DFT results

compound; case; functional; remark; segregation energy from the film's middle (negative if favorable) [eV per Sc]
freestanding HfO2 membrane with (001) faces and 6 cation layers, derived from the polar oIII polymorph (Pca2_1); polar along c, 1×2 in-plane supercell, 2 ion pairs adsorbed (OH⁻ on the positive side, H⁺ on the negative side), 2 substitutional scandium on hafnium sites and 1 oxygen vacancy per 52 Å² supercell, dopants in the cation plane nearest the positive polar surface; PBEsol on r2SCAN+rVV10 geometries; the same calculation in r2SCAN+rVV10 missed its lab check; 0.009